Formula & Case & Functional & Remark & Result \\
\hline
the aqueous equilibrium [PtCl2(OH)2(H2O)2] ⇌ [PtCl2(OH)3(H2O)]⁻ + H⁺ & - & r²SCAN-D4/SMD//B3LYP-D4 with 12 explicit outer waters & the same calculation in ωB97M-V/SMD missed its lab check; the method's mean absolute error on like measurements is 2.6 log units & pKa at 25 °C 1.1 \\
acid ionization [TiO(HPO$_4$)(H$_2$O)$_4$](aq) ⇌ H⁺(aq) + [Ti(HPO$_4$)(OH)$_3$(H$_2$O)$_2$]⁻(aq) & ligand, in any protonation state: phosphate & PBE0-D3(BJ)/SMD//B3LYP-D4 with no outer waters and a literature proton hydration energy & the same calculation in ωB97M-V/SMD missed its lab check; the method's mean absolute error on like measurements is 4.1 log units & pKa at 25 °C 0.7 \\
formation of neutral [Ni(C$_2$O$_4$)(H$_2$O)$_4$] plus H$_2$O and H⁺ from the [Ni(C$_2$HO$_4$)(H$_2$O)$_5$]⁺ cation in water & ligand, in any protonation state: oxalate & LC-ωPBE-D3(BJ)/SMD//B3LYP-D4 with no outer waters and a literature proton hydration energy & the same calculation in ωB97M-V/SMD missed its lab check; the method's mean absolute error on like measurements is 4.1 log units & pKa at 25 °C -1.4 \\
aqueous equilibrium C10H13N2O8³⁻ ⇌ C10H12N2O8⁴⁻ + H⁺ & ligand, in any protonation state: ethylenediaminetetraacetate & ωB97M-V/SMD//B3LYP-D4 with no outer waters and a literature proton hydration energy & this method missed its lab check; the method's mean absolute error on like measurements is 3.0 log units & pKa at 25 °C 15.1; standard Gibbs energy of reaction at 25 °C 86.4 kJ/mol \\
reaction [Ru(NH$_2$OH)(H$_2$O)$_5$]³⁺ ⇌ [Ru(NH$_2$OH)(OH)(H$_2$O)$_4$]²⁺ + H⁺ in aqueous solution & ligand, in any protonation state: hydroxylamine & PBE0-D3(BJ)/SMD//B3LYP-D4 with no outer waters and a literature proton hydration energy & the same calculation in ωB97M-V/SMD missed its lab check; the method's mean absolute error on like measurements is 4.1 log units & pKa at 25 °C -4.4 \\
loss of H⁺ and 2 H$_2$O from [Ag(C$_3$H$_4$N$_2$)(H$_2$O)$_3$]⁺ in water to give [Ag(C$_3$H$_4$N$_2$)(OH)] & ligand, in any protonation state: pyrazole & ωB97M-V/C-PCM//B3LYP-D4 with no outer waters and a literature proton hydration energy & the same calculation in ωB97M-V/SMD missed its lab check & pKa at 25 °C 9.2 \\
the aqueous equilibrium [NbOF(OH)3(H2O)]⁻ ⇌ [NbOF(OH)4]²⁻ + H⁺ & - & r²SCAN-D4/SMD//B3LYP-D4 with no outer waters and a literature proton hydration energy & the same calculation in ωB97M-V/SMD missed its lab check; the method's mean absolute error on like measurements is 4.0 log units & pKa at 25 °C 15.1 \\
aqueous-phase deprotonation reaction [MoO(OH)(H$_2$O)$_4$]²⁺ → [MoO(OH)$_2$(H$_2$O)$_3$]⁺ + H⁺ & - & ωB97M-V/SMD//B3LYP-D4 with 12 explicit outer waters & this method missed its lab check; the method's mean absolute error on like measurements is 1.6 log units & pKa at 25 °C 0.0; standard Gibbs energy of reaction at 25 °C 0.1 kJ/mol \\
acid dissociation C$_3$H$_5$O$_3$⁻ ⇌ C$_3$H$_4$O$_3$²⁻ + H⁺ in aqueous solution & ligand, in any protonation state: L-lactate & ωB97M-V/SMD//B3LYP-D4 with 12 explicit outer waters plus a DLPNO-CCSD(T) correction found without them & the method's mean absolute error on like measurements is 1.0 log units & pKa at 25 °C 17.0 \\
acid dissociation [TaF(OH)$_5$]⁻ ⇌ [TaOF(OH)$_4$]²⁻ + H⁺ in aqueous solution & - & ωB97M-V/SMD//B3LYP-D4 with 12 explicit outer waters & this method missed its lab check; the method's mean absolute error on like measurements is 1.6 log units & pKa at 25 °C 6.2; standard Gibbs energy of reaction at 25 °C 35.3 kJ/mol \\
the aqueous equilibrium [AlCl(H2O)5]²⁺ ⇌ [AlCl(OH)(H2O)4]⁺ + H⁺ & - & r²SCAN-D4/SMD//B3LYP-D4 with 12 explicit outer waters & the same calculation in ωB97M-V/SMD missed its lab check; the method's mean absolute error on like measurements is 2.6 log units & pKa at 25 °C 2.5 \\
formation of neutral [Ce(C$_2$O$_4$)(OH)(H$_2$O)$_4$] plus H$_2$O and H⁺ from the [Ce(C$_2$O$_4$)(H$_2$O)$_6$]⁺ cation in water & ligand, in any protonation state: oxalate & LC-ωPBE-D3(BJ)/SMD//B3LYP-D4 with no outer waters and a literature proton hydration energy & the same calculation in ωB97M-V/SMD missed its lab check; the method's mean absolute error on like measurements is 4.1 log units; a structure keeps a stray imaginary mode & pKa at 25 °C 10.5 \\
acid dissociation [FeF$_3$(H$_2$O)$_3$]⁻ ⇌ [FeF$_3$(OH)(H$_2$O)$_2$]²⁻ + H⁺ in aqueous solution & - & ωB97M-V/SMD//B3LYP-D4 with 12 explicit outer waters & this method missed its lab check; the method's mean absolute error on like measurements is 1.6 log units & pKa at 25 °C 14.4; standard Gibbs energy of reaction at 25 °C 82.2 kJ/mol \\
formation of neutral [Al(C$_2$O$_4$)(OH)(H$_2$O)$_3$] and H⁺ from the [Al(C$_2$O$_4$)(H$_2$O)$_4$]⁺ cation in water & ligand, in any protonation state: oxalate & PBE0-D3(BJ)/SMD//B3LYP-D4 with no outer waters and a literature proton hydration energy & the same calculation in ωB97M-V/SMD missed its lab check; the method's mean absolute error on like measurements is 4.1 log units & pKa at 25 °C 1.7 \\
formation of neutral [Cu(C$_2$H$_3$N$_3$)(OH)] plus H$_2$O and H⁺ from the [Cu(C$_2$H$_3$N$_3$)(H$_2$O)$_2$]⁺ cation in water & ligand, in any protonation state: 1,2,4-triazole & DLPNO-CCSD(T)/CBS//B3LYP-D4 plus ωB97M-V/SMD solvation with no outer waters and a literature proton hydration energy & the same calculation in ωB97M-V/SMD missed its lab check; the method's mean absolute error on like measurements is 4.4 log units & pKa at 25 °C 5.1 \\
acid dissociation C$_4$H$_3$O$_4$⁻ ⇌ C$_4$H$_2$O$_4$²⁻ + H⁺ in aqueous solution & ligand, in any protonation state: maleate & LC-ωPBE-D3(BJ)/SMD//B3LYP-D4 with no outer waters and a literature proton hydration energy & the same calculation in ωB97M-V/SMD missed its lab check; the method's mean absolute error on like measurements is 3.8 log units & pKa at 25 °C 9.0 \\
the aqueous equilibrium [Ti(H3SiO4)(OH)(H2O)4]²⁺ ⇌ [Ti(H3SiO4)(OH)2(H2O)3]⁺ + H⁺ & ligand, in any protonation state: silicate & r²SCAN-D4/SMD//B3LYP-D4 with no outer waters and a literature proton hydration energy & the same calculation in ωB97M-V/SMD missed its lab check; the method's mean absolute error on like measurements is 4.0 log units & pKa at 25 °C -6.6 \\
reaction [Co(C$_2$H$_3$N$_3$)(H$_2$O)$_5$]³⁺ ⇌ [Co(C$_2$H$_3$N$_3$)(OH)(H$_2$O)$_4$]²⁺ + H⁺ in aqueous solution & ligand, in any protonation state: 1,2,4-triazole & ωB97M-V/SMD//B3LYP-D4 with 12 explicit outer waters & this method missed its lab check; the method's mean absolute error on like measurements is 1.6 log units & pKa at 25 °C 3.9; standard Gibbs energy of reaction at 25 °C 22.2 kJ/mol \\
formation of neutral [VOF$_3$(H$_2$O)$_2$] and H⁺ from the [VOF$_2$(HF)(H$_2$O)$_2$]⁺ cation in water & - & ωB97M-V/C-PCM//B3LYP-D4 with no outer waters and a literature proton hydration energy & the same calculation in ωB97M-V/SMD missed its lab check & pKa at 25 °C -24.6 \\
acid dissociation [RuO$_3$(OH)(H$_2$O)]⁻ ⇌ [RuO$_3$(OH)$_2$]²⁻ + H⁺ in aqueous solution & - & ωB97M-V/C-PCM//B3LYP-D4 with no outer waters and a literature proton hydration energy & the same calculation in ωB97M-V/SMD missed its lab check & pKa at 25 °C 14.0 \\
solution-phase equilibrium [ZrCl(OH)(H$_2$O)$_6$]²⁺ ⇌ [ZrCl(OH)$_2$(H$_2$O)$_3$]⁺ + H⁺ + 2 H$_2$O (solvent: water) & - & PBE0-D3(BJ)/SMD//B3LYP-D4 with no outer waters and a literature proton hydration energy & the same calculation in ωB97M-V/SMD missed its lab check; the method's mean absolute error on like measurements is 4.1 log units & pKa at 25 °C -6.0 \\
[GeCl$_3$(OH)$_2$]⁻ + H$_2$O = [GeCl$_3$(OH)$_3$]²⁻ + H⁺ (aqueous) & - & ωB97M-V/SMD//B3LYP-D4 with 12 explicit outer waters & this method missed its lab check; the method's mean absolute error on like measurements is 1.6 log units & pKa at 25 °C 6.4; standard Gibbs energy of reaction at 25 °C 36.4 kJ/mol \\
the aqueous equilibrium [NbOCl2(OH)(H2O)2] ⇌ [NbOCl2(OH)2(H2O)]⁻ + H⁺ & - & PBE0-D3(BJ)/SMD//B3LYP-D4 with no outer waters and a literature proton hydration energy & the same calculation in ωB97M-V/SMD missed its lab check; the method's mean absolute error on like measurements is 4.1 log units & pKa at 25 °C 2.3 \\
aqueous equilibrium [NiCl3(H2O)3]⁻ ⇌ [NiCl3(OH)(H2O)]²⁻ + H2O + H⁺ & - & PBE0-D3(BJ)/SMD//B3LYP-D4 with no outer waters and a literature proton hydration energy & the same calculation in ωB97M-V/SMD missed its lab check; the method's mean absolute error on like measurements is 4.1 log units; a species may have a lower form & pKa at 25 °C 17.0 \\